Simulation summary

Crystal; Space group; System; Functional; Result; experiment
barium hexafluorostannate (BaSnF6); #148; Nb at the Sn position; HSE06; "(0/+1) CTL above the VBM 5.46 eV; (0/+1) CTL below the CBM 2.39 eV; (−1/0) CTL above the VBM 7.28 eV; (−1/0) CTL below the CBM 0.56 eV"; -
LiSrN; #131; (001) face, terminated by half a plane of LiN, with Sr beneath; r2SCAN; E_surf 0.92 J m⁻²; -
TiHfSi (25% Ti); #62; substitutionally disordered alloy; r2SCAN; E_f -0.83 eV per atom; -
Dy3AgGeS7; #173; excess electron self-trapped as a small polaron; r2SCAN; "stabilisation energy of the self-trapped state 0.19 eV; energy level below the conduction band minimum 0.77 eV; energy cost of the lattice distortion 0.58 eV"; -
(Ti0.738Hf0.262)2Cu; #139; substitutionally disordered alloy; r2SCAN; "mixing enthalpy 18.7 meV/atom; interaction parameter Ω 0.145 eV per shared site; crystal density 7.83 g/cc; relative volume deviation from Vegard's law 0.4 %"; -
beta-copper(I) iodide; #164; (10-10) face, CuI-terminated, with CuI beneath, from the bulk band edges; HSE06; CBM depth below vacuum 3.05 eV; CuI (F-43m): electron affinity = 3 eV
Fe4Ga; #87; (110) face, Ga-terminated, with Fe beneath and, on the other side, Fe-terminated, with Fe, Fe and Fe beneath; r2SCAN; "surface energy γ̄ (mean of top and bottom surfaces) 2.16 J m⁻²; mean direction-averaged surface stress (tensile positive) 3.3 N/m"; -
4H-SiC; P63mc; N on C's site next to Ti on Si's site; HSE06; "complex binding energy ((N_C–Ti_Si)^{+1} formed from N_C^{+1} + Ti_Si^{0}, > 0 is attractive) 0.53 eV; complex binding energy ((N_C–Ti_Si)^{0} formed from N_C^{+1} + Ti_Si^{-1}, > 0 is attractive) 1.34 eV"; -
AgMg2GaS4; #121; (101) face, terminated by half a plane of Ag, with S beneath, from the bulk band edges; HSE06; E_vac − E_VBM 6.64 eV; -
magnesium sulfate (MgSO4); #63; C at the O position, site 8f at 0 0.25 0.06; DD-RSH-CAM; "(+1/+2) CTL above the VBM 4.38 eV; (+1/+2) CTL below the CBM 6.32 eV; (0/+1) CTL above the VBM 4.98 eV; (0/+1) CTL below the CBM 5.72 eV; (−1/0) CTL above the VBM 6.49 eV; (−1/0) CTL below the CBM 4.22 eV"; -
Ag2Al2TeSe3; #5; Te antisite on the Se site, site 4c at 0.25 0.27 0.71, in the growth that favours it most; r2SCAN+rVV10 with HSE06 band edges; formation energy ΔEf with the Fermi level at the center of the bandgap 0.01 eV; -
η-W3Fe3N; -; (100) face, terminated by N (out of Fe2N2), with 2 Fe beneath; r2SCAN; workfunction 4.52 eV; -